DFT results

V_O–H complex near the a-HfO2/a-In2O3 interface, a-In2O3 side of interface 1, d = 6.5 Å by HSE06 (remark: one site in one model; the passivant doesn't stay bonded at the defect; its depth differs with its charge) => net spin moment (charge state +3) 0.00 μB, length of the H atom's shortest bond, to O (charge state +3) 0.983 Å, intrinsic atomic orbital (IAO) charge of the H atom (charge state +3) 0.38 e